According to r²SCAN+rVV10, H<sub>2</sub>S/hydroxylated m-HfO<sub>2</sub>(001), bridging OH density 7.6 nm⁻² (coverage 0.95 per nm², intact) has a closest bonding distance of adsorbate S to surface Hf of 2.87 Å, a closest H···O hydrogen-bonding contact, adsorbate S-H as donor of 2.07 Å and a maximum change in S–H bond length upon adsorption of 0.015 Å.